Simulation summary

Task: estimate the Boltzmann equation in PET-MAD, on a structure that the potential relaxed and DFT didn't result for Ba$_{3}$LaAl$_{3}$O$_{9}$ (R-3m, no. 166) (temperature: 600).
Answer: mean width of the phonons, as a share of their frequency, at 600 K by the Boltzmann equation in a learned potential 10.80 %

Task: estimate the Boltzmann equation in PET-OMat, on a structure that the potential relaxed and DFT didn't result for BaUO$_{3}$ (barium uranate(IV)) (Pnma, no. 62) (temperature: 600).
Answer: mean width of the phonons, as a share of their frequency, at 600 K by the Boltzmann equation in a learned potential 12.20 %

Q: What does Boltzmann equation in PET-OMat, on a structure that the potential relaxed and DFT didn't give for La4Cr3TaO16 (P1) (temperature: 600)?
A: The mean width of the phonons, as a share of their frequency, at 600 K by the Boltzmann equation in a learned potential is 14.82 %.